DFT results

Formula; System; Method; Remark; d(H_ads–Ru_surf), shortest [Å]; d(H–H) in the adsorbate [Å]
H₂ adsorbed on the Ru(0001) surface precovered with 3.9 × 10^14 C₂H₅/cm²; in-plane cell area 1.02 nm²; rev-vdW-DF2; an adsorbed state may be short-lived; 1.73; 0.94